We ran optB88-vdW on a neutral silver-on-antimony antisite defect in Ag1 Au2 In1 Sb1 (P3m1, no. 156) (30-atom host supercell, chemical potentials taken from the elemental phases) (remark: doubtful: it includes the strain energy of another functional's geometry) and found that its formation energy is -0.02 eV.
When the (100) surface of MgAgCu2 (I-4m2) (7.7 Å film) is calculated with EAM (force field), the surface energy is 0.96 J/m².